First-principles data

hexagonal mercury monoxide, As-on-O substitution (As_O), 1 in every 12 substituted
functional: OFR2
cell spin magnetic moment: 1 Bohr magnetons
maximum atom-resolved spin moment: 0.268 Bohr magnetons